Calculated properties

Within r²SCAN+rVV10, an O atom (bonded to C, and to 2 Hf of the surface) of intact adsorbed CoCp(CO)2 on pristine monoclinic HfO2(001) (θ = 0.95 nm⁻²) (remark: the surface is metastable, as it has a lower form; a bond of the surface opens) is found to have a length of the O–C bond of 1.31 angstrom, an adsorbate–substrate bond distance d(O–Hf) of 2.23 angstrom and a perpendicular height above the outermost heavy atom of the adsorbate-free substrate of 0.3 angstrom.